Ti5Si2O in P21/m by r2SCAN meta-GGA (remark: the magnetic order is undecided) → largest local moment 0.27 μ_B, magnetization 0.00 T, magnitude of the spin polarization at the Fermi level 0.00 %, energy change from FM to the most stable non-FM ordering -4 meV per magnetic atom
Fe₈Ge in I4/mmm by r2SCAN meta-GGA → largest local moment 2.82 μ_B, magnetization 2.28 T, magnitude of the spin polarization at the Fermi level 51 %, energy change from FM to the most stable non-FM ordering 87 meV per magnetic atom
Cu₃Se₂O₆F₂ in C2/m by r2SCAN+U+rVV10 → calculated density 4.72 g/cm^3, energy relative to the most stable decomposition products 68 meV atom⁻¹
La6VN in I4mm by r2SCAN meta-GGA → calculated density 5.87 g/cm^3, atomisation energy per atom 4.42 eV/atom, Fermi-level density of states 0.81 per eV per atom
NbVMn4 in F-43m by r2SCAN meta-GGA → average volume per atom 13.8 A^3/atom
GaFeNiZnO₅ in Pm by r2SCAN+U → average volume per atom 10.7 A^3/atom
Pd5Se in C2/m by r2SCAN meta-GGA → ΔHf -0.10 eV/atom
Pd₃Co₂Fe in P3̄m1 by r2SCAN meta-GGA → G-modulus 75 GPa, Young's modulus 198 GPa
Ir₂TiBa₄O₁₂ in R3̄m by r2SCAN meta-GGA → bulk modulus 118 GPa
CrZnF₄ in Cmmm by r2SCAN+U (remark: the magnetic order is undecided) → magnetic moment 0.67 Bohr magnetons per atom
NbCu₅O₄ in P2₁/c by r2SCAN meta-GGA → average volume per atom 12.0 A^3/atom
In₅As₃N₂ in P2₁, no spin by r2SCAN+rVV10 → ΔHf -0.21 eV/atom
IrTiMnO₆ in Pc by r2SCAN+U → calculated density 7.09 g/cm^3, energy relative to the most stable decomposition products 16 meV atom⁻¹, Fermi-level density of states 0.22 per eV per atom
NbCoF₆ in Pc by r2SCAN+U → largest local moment 2.62 μ_B, magnetization 0.00 T, energy change from FM to the most stable non-FM ordering -3 meV per magnetic atom
UAgSmO₅ in Pbca by r2SCAN meta-GGA (remark: 4f moments left out) → magnetic moment 0.00 Bohr magnetons per atom
orthorhombic Cu₂BaS₂, (001) face by r2SCAN meta-GGA (remark: perhaps lowered by a distortion) → surface formation energy 0.64 J/m2